DFT results

Crystal  Space group  System  Functional  Remark  Result
non-polar orthorhombic (Pbcn) HfO2 with S on 3.12% of the anion sites  -  Hf32O62S2 supercell, zero stress  DFT (PBEsol)  not checked against measurements  ΔE relative to the polar Pca2_1 phase 32.0 meV per formula unit
a-InGaZnO (In:Ga:Zn = 5:1:3)  -  In atom (bonded to 5 O; 2.07 Å from the defect) at an O vacancy with one H 3.7 Å away (charge +1; as H on metal; the missing O was bonded to 3 In and 1 Zn; the metals nearest to the vacant site are Zn at 1.6 Å, In at 2.1 Å, In at 2.6 Å, Zn at 3.0 Å and In at 3.0 Å)  r2SCAN meta-GGA  such values missed their lab check, which had only other elements; a learned potential made the glass; the sign means little, as η is near 1  nuclear quadrupole interaction constant C_Q(¹¹⁵In) 183 MHz; η_Q 0.98
alpha-beryllium oxide  -  V_Be center, spin state with total moment 2 μB for defect charge 0 and 1 μB for defect charge -1  r2SCAN meta-GGA  the carrier changes its orbital on the way; such barriers missed their lab check, and real ones can be far lower  Marcus barrier height for hole trapping at the defect with charge -1 0.09 eV
bare monoclinic HfO2(001)  -  Zr atom (bonded to 4 Cl, and to 2 O of the surface) of intact adsorbed ZrCl4, coverage 0.95 per nm²  PBEsol ΔSCF on r²SCAN+rVV10 geometries  not checked against measurements; the surface is metastable, as it has a lower form; partly dissociated, with a bond stretched by over 18%; a bond of the surface opens; less sure for a transition metal in a compound  Zr 3d5/2 core-level shift with respect to Zr bound to 4 Cl atoms in gaseous ZrCl4 -1.75 eV
Ni2Al3  P-3m1, trigonal  S_i center, most stable, S-for-Ni kick-out, S surrounded by 7 Al, host Ni relaxed off lattice sites, μ_S from H2S with loss of H2  r²SCAN+rVV10 on rescaled r²SCAN geometries  not checked against measurements; the lowest interstitial has a host atom off its site, which may take a high barrier to reach; in the undisturbed crystal it would dissolve less, bind to vacancies more strongly and perhaps move faster  solution energy E_sol excluding zero-point energy 1.34 eV; solution energy with zero-point vibrational energy (ZPVE) evaluated at the r2SCAN level 1.25 eV
titanium monosilicide  Pnma, orthorhombic  Hf_Ti center, chemical potentials bounded by the elemental phases or spontaneous vacancy formation, competing compounds not considered  PBEsol on r²SCAN geometries  not checked against measurements  dissolution energy of Hf from bulk Hf (Ti-rich) 0.10 eV; dissolution energy of Hf from bulk Hf (Si-rich) -1.61 eV
hexagonal gallium nitride  -  Li_Ga-In_Ga pair, charge -2, atom: Li with 4 N at 2.00 to 2.04 Å, part of the defect  r²SCAN ΔSCF  such values missed their lab check, which had only other elements  ΔE_B(Li 1s) relative to Li_Ga (q = -2) -0.05 eV; Li 1s BE shift due to initial-state effects, relative to the Li-on-Ga defect at q = -2 -0.02 eV; core-hole screening contribution to the Li 1s binding-energy shift with respect to substitutional Li_Ga with charge -2 -0.03 eV
β-silicon nitride  -  Si_N-B_Si pair, N sublattice position coordinated by 3 Si atoms, mean separation 1.74 Å, total spin magnetization 1 μB (charge state -1), 0 μB (charge state -2), metastable state of the -1 defect  r²SCAN + one-dimensional multiphonon theory with HSE06 coupling  one charge is never the lowest (negative U); the same atoms are lower as another defect; such values missed their lab check badly, and real capture can be far faster  σ_n (direct multiphonon, 300 K, q = -1) 2.2e-21 cm²